Simulation summary

protolysis MoO₂I₂ + (CH₃)₃CNH₂ → MoO₂((CH₃)₃CNH)I + HI (gas phase) by PW6B95-D3(BJ)//ωB97X-D3(BJ) (remark: the same calculation in ωB97M-V missed its lab check on activation energies) => activation enthalpy at 298 K (from separated reactants, singlet path) 37.5 kJ/mol
polar orthorhombic (Pca21) Hf0.5Zr0.5O2 with Y on 6.25% of the cation sites and Ta on 6.25% of the cation sites, (001) film at +2% biaxial strain, one quasi-random Hf14Zr14Y2Ta2O64 cell, lowest unconstrained path found for polarization reversal in 32 formula units by r2SCAN+rVV10 (remark: not checked against measurements; the path passes a structure below both polar states; its saddle is one of uniform reversal) => switching barrier 10.7 meV per formula unit
orthorhombic Ni₂Si in Pnma, #62, Pd-for-Ni substitution, lowest-energy inequivalent site by RPBE on r2SCAN geometries (remark: not checked against measurements) => solution energy (against bulk Pd and bulk Ni) 0.12 eV
lone gallium adatom on otherwise adsorbate-free β-Mo₂N(001) by r2SCAN+rVV10 (remark: this method missed its lab check on metal adatoms; the slab's magnetism may be an artefact) => adsorption energy from the free atom (negative if bound) -3.758 eV
amorphous SiO₂ surface with 4.1 OH groups per nm², band of the Si-O stretch of OH bonded to Si (mixed with the bend of OH bonded to Si; the highest in wavenumber of 3 such; one mode per cell) at the reacting site after the step O-SiHCl2* + H2O → O-SiHCl(OH)* + HCl (earlier: SiHCl3 binds at O-H and loses Cl as HCl), computational cell 1.5 nm² in area by rev-vdW-DF2 (remark: not checked against measurements; one small patch, and a learned potential made the glass; the product may have lower forms) => infrared intensity (per cell, field normal to the surface) 20 km/mol
interfacial N dangling bond backed by three Ga, with F added, in SiO₂ on the polar faces of GaN, N-face GaN(000-1)/SiO₂, interface no. 2, 1.1 Å on the GaN side by HSE (remark: one site in one model; the passivant doesn't stay bonded at the defect; the defect moves or rebonds away from this site; this method missed its lab check) => isotropic N-14 hyperfine coupling of the atom with the most spin (charge state -1) 39.5 MHz
Ru2Al3 in I4/mmm, Pt on Ru's site by RPBE on r2SCAN geometries (remark: not checked against measurements) => solution energy (against bulk Pt and bulk Ru) -0.84 eV
TiI4 adsorbed on bare monoclinic HfO2(-111), coverage 0.76 per nm², intact by rev-vdW-DF2//r2SCAN+rVV10 (remark: not checked against measurements; at best metastable, as a reacted form is lower in r2SCAN+rVV10) => adsorption energy (negative if bound) -2.67 eV
Pca2₁ ZrO₂ with 12.5% Y on cation sites, compensated by vacancies on 3.12% of O sites, epitaxially strained to the (001) plane of the polar phase at 0% biaxial strain, in its own lowest-energy orientation, single Zr₂₈Y₄O₆₂ SQS by r²SCAN (remark: not checked against measurements; a more distorted form of the stress-free polar phase is lower) => energy relative to the polar Pca21 film 0.0 meV per formula unit
aqueous [WO2F(OH)3]³⁻, octahedral, doublet by B3LYP-D4/C-PCM with 12 explicit outer waters => mean bond length from W to F 2.163 Å, mean bond length from W to oxo 1.829 Å, mean bond length from W to hydroxide 2.084 Å, number of hydrogen bonds donated to the outer waters 2, number of hydrogen bonds accepted from the outer waters 10
hydroxylated (0001) surface of α-Al₂O₃, with 15.3 nm⁻² bridging OH, recoil ejection of Al from the surface, kick along the outward normal to the Al atom, which has 6 Al-O bonds to the surface and lies 1.76 Å below the highest atom, 1.37 nm² cell at 0 K, one trajectory after a recoil of 8.111 eV, the departing fragment being the kicked atoms with any ligands that hung on them, less any that have broken away by r2SCAN molecular dynamics (remark: may be off, as the trajectory didn't conserve energy well) => force pulling the departing fragment back (at 144.17 fs) 0.33 eV/Å, force pulling the departing fragment back (at 160.67 fs) 2.98 eV/Å, force pulling the departing fragment back (at 230.69 fs) -2.14 eV/Å, force pulling the departing fragment back (at 259.24 fs) -0.50 eV/Å
a-In–Ga–Zn–O with cation ratio In:Ga:Zn = 4:1:1, O atom (bonded to 3 In at 2.03 to 2.17 Å), quenched structure 6, no defects by r2SCAN with semicore states (remark: such values missed their lab check; a learned potential made the glass) => quadrupole coupling C_Q of ¹⁷O 4.74 MHz
initially clean anatase TiO₂(001) after adsorption of 3.1 HF/nm², periodic surface cell, 1.28 nm² in area by r2SCAN+rVV10 (remark: a rebuilt layer, which a real surface needn't reach; from a provisional projection; the starting surface has a lower form) => mean ICOHP of the intact back bonds to Ti before the modification (surface O bonded to 1 H of the added atoms) -7.91 eV, mean ICOHP of the intact back bonds to Ti after the modification (surface O bonded to 1 H of the added atoms) -6.95 eV
wurtzite AlN in P63mc, Hf on Al's site, net spin 0 μB at charge +1 and 1 μB at charge 0 by HISS (remark: the carrier changes its orbital on the way; from an extrapolated curve; such barriers missed their lab check, and real ones can be far lower) => classical capture barrier from the configuration-coordinate curves (electron capture at charge +1) 0.02 eV
cubic BAs, Sn in an interstitial position, in the lowest-energy configuration along its migration path by HSE (remark: not checked against measurements) => relaxation volume (charge 0) 38.6 Å³
β-Si₃N₄ (10-10), starting from the bare surface, with 3 O in place of 2 N at 6.0 per nm², recoil ejection of Si from the surface, Si sitting 2.42 Å below the top atom, 4-fold coordinated to substrate O, kicked straight out along the normal, lateral cell area 1.32 nm², 0 K by r2SCAN molecular dynamics (remark: not checked against measurements) => outward kinetic energy left to the Si once it has escaped (estimated after a recoil of 26.19 eV) 0.16 eV, outward kinetic energy left to the Si once it has escaped (estimated after a recoil of 29.26 eV) 4.72 eV